Simulation summary

Sc3AlN (P63/mmc) by MACE-MPA-0 (machine-learned potential) -> bulk elastic modulus 74 GPa